DFT results

According to LAK on r2SCAN geometries, the O atom (of those within 4 Å) whose 1s level changes most at an O vacancy holding one H (charge -1; with two electrons trapped on metals) in low-density non-crystalline InGaZnO4 (mass density 5.24 g/cm³) (remark: such values missed their lab check; a learned potential made the glass; some sites may ionize in a larger cell; some sites include a lasting rearrangement of the glass; most sites are probably less stable than at charge +1) has an unsigned ¹⁷O QCC (C_Q), avg. of the 3 O(1 In, 2 Ga) sites of 3.99 MHz and a size of the quadrupole coupling C_Q of ¹⁷O (mean over the 4 sites where it's bonded to 1 In, 1 Ga and 1 Zn) of 4.35 MHz.
At the HSE06 ΔSCF on r2SCAN geometries level, substitutional C adjacent to F in an interstitial position in diamond cubic silicon (space group Fd-3m) (charge +1, atom: C with 4 Si at 1.93 to 2.04 Å, part of the defect) (remark: such values missed their lab check; one k-point can split like atoms by about 0.3 eV) shows a ΔEB(C 1s) relative to C_Si (q = 0) of 0.31 eV.
At the ωB97M-V//r2SCAN+rVV10 level, (diethylamino)trimethylsilane adsorbed on amorphous Si3N4 with surface densities of 4.3 NH2 and 4.3 NH per nm² (1.16 nm² supercell) (remark: not checked against measurements; one patch of a glass that a learned potential made; the slab has a lower form) shows a molecular adsorption energy, E(surface + molecule) − E(surface) − E(molecule) of -0.92 eV.
According to r2SCAN on r2SCAN+rVV10 geometries, the reaction Si-O + NH3 → Si-NH2 + H-O of one molecule with one Si-O bond in bond-switching model of amorphous SiO2 at normal density (a single 1.64 Å bond, picked for its low product energy, between the attacked Si (bound to 4 O) and the leaving O (bound to 2 Si, bond angle 143°)) (remark: the same calculation in r2SCAN+rVV10 missed its lab check on reaction energies; the glass is a bond-switching model) has a net reaction energy E_rxn (reference: molecule in vacuum and empty glass matrix, negative values favorable) of -0.22 eV.
According to r2SCAN+rVV10, a slab model of the orthorhombic Pca21 HfO2 (100) surface (free-standing, 6 cation layers) (substitutions of 2 N for 3 O on both sides, 1 per 25 Å² cell on each, polar c-axis) (remark: not checked against measurements) has a deviation of the cation interplanar spacing d_1,2 from its bulk value (planes indexed from the surface, averaged over the two film surfaces) of -7.0 %, a deviation of the cation interplanar spacing d_2,3 from its bulk value (planes indexed from the surface, averaged over the two film surfaces) of -0.8 % and a deviation of the cation interplanar spacing d_3,4 from its bulk value (planes indexed from the surface, averaged over the two film surfaces) of -0.1 %.
At the optB88-vdW//rev-vdW-DF2 level, side-chain bond scission in cyclo[C(C(CH)(CH3))CHCHC(CH2)CHCH]* to form cyclo[C(C(C)(CH3))CHCHC(CH2)CHCH]* and H* on Ru(0001) (remark: the same calculation in rev-vdW-DF2 missed its lab check) shows an activation barrier relative to the adsorbed reactant of 0.26 eV.
According to rev-vdW-DF2//r2SCAN+rVV10, the reaction S(g) → S(surface) on S-covered Mo(100) at a coverage of 2.5 S atoms/nm², starting from the clean surface (0.79 nm² surface cell) (remark: r2SCAN+rVV10 missed its lab check; r2SCAN+rVV10's magnetism here may be an artefact) has an avg. reaction energy, zero to current coverage of -6.82 eV.
At the r2SCAN+rVV10 level, the reaction Ge (adatom) + Al (top layer) → Ge (top layer) + Al (adatom) (an adatom's exchange into the top layer) on clean (10-10) surface of AlN (1.23 nm² surface cell) shows a ΔZPE‡ of -0.04 eV and a zero-point vibrational energy (ZPVE) correction to the reaction energy of -0.03 eV.
According to RPBE ΔSCF on r2SCAN+rVV10 geometries, a surface W atom (bonded to 10 W, and to O and C of the adsorbate; level with the adsorbate-free surface's top heavy atom) beside reacted CoCp(CO)2 (split into C6H5CoO (on W) and CO (on W)) on pristine tungsten (110) substrate (areal coverage of 0.88 per square nanometer) (remark: its lab check passed, but had no case like this; other products may be lower) has a W 4f7/2 BE (vs. EF, one-point calibration to experiment) of 31.47 eV and a binding energy offset of the tungsten 4f7/2 photoemission peak from the substrate's own peak of 0.08 eV.
According to r2SCAN, an additional In atom in porous low-k organosilicate (SiCOH) containing two CH3 groups for every three Si (for q = 0, averaged over cells with only the lowest-energy site of each counted) (remark: the glass is a bond-switching model) has a net Bader charge of In of 0.12 e and a net spin moment of 1 Bohr magnetons.
At the harmonic transition-state theory on r2SCAN+rVV10//rev-vdW-DF2 level, the reaction HCl* → Cl* + H* on Si-terminated CoSi2(111) precovered with 8.1 Cl per nm² (1.12 nm² cell) (remark: the same calculation in rev-vdW-DF2 missed its lab check on clean surfaces' barriers; the barrier may be too high, as the path starts above the reactants' lowest state; the surface itself rearranges) shows a log10 of the probability of reaction per impinging gas molecule at 300 °C, provided the layer does not block it of -17.0.
According to r2SCAN with HSE06 band edges, As substituting for O in hafnon (hafnium silicate) (remark: this method missed its lab check on levels) has a ZPL (h⁺ capture at q = -1) of 4.31 eV, a relaxation energy for hole capture in charge state -1 of 1.04 eV, a mean phonon energy of the q → q + 1 hole-capture transition with q = -1 of 61 meV, a lower-bound estimate of the Huang–Rhys parameter S for hole trapping in charge state -1 of 16.9, a classical barrier for nonradiative hole capture in charge state -1 of 2.58 eV and an emission FWHM at 300 K for hole capture in charge state -1 of 0.65 eV.
At the optB88-vdW//rev-vdW-DF2 level, CH3OH* → CH2OH* + H* on the Si-terminated tetragonal WSi2(112) surface (remark: the same calculation in rev-vdW-DF2 missed its lab check) shows an activation barrier relative to the adsorbed reactant of 1.57 eV and an energy of the activated complex relative to the reactant in the gas phase of 0.85 eV.
According to r2SCAN on r2SCAN+rVV10 geometries, a Hf atom (in C6H18HfN3; bonded to 3 N, and to 2 O of the surface) of the adsorbed product of the step O-H* + Hf(NMe2)4 → O-Hf(NMe2)3* + HNMe2 on hydroxylated monoclinic ZrO2(-111), with 4.5 bridging OH per nm² (coverage 0.75 per nm²) (remark: the product may have lower forms) has a ground-state Bader charge of Hf of 2.42 e, a net Bader charge of the core-ionized hafnium atom, core-hole charge included of 2.46 e and a ΔN_Bader of the adsorbate (core-hole state minus ground state, overestimates charge transfer) of 0.38.
At the r2SCAN+rVV10//rev-vdW-DF2 level, MoO(H2O)N* on the Mo/N-terminated β-Mo2N(001) surface (remark: the same calculation in rev-vdW-DF2 missed its lab check) shows an energy of formation from Mo(s), NH3(g), H2O(g) and H2(g) of -1.39 eV.
At the r2SCAN on r2SCAN+rVV10 geometries level, a free-standing slab model of the anatase (I41/amd) TiO2 (101) surface containing 4 cation layers (4 adsorbed HF per face in a 2×1 cell (39 Å²)) (remark: not checked against measurements) shows an E_surf (mean of both faces, relative to the crystal and free HF at 0 K) of -1.08 J m⁻² and a binding energy per adsorbed HF relative to the pristine film (negative for favorable binding) of -1.055 eV.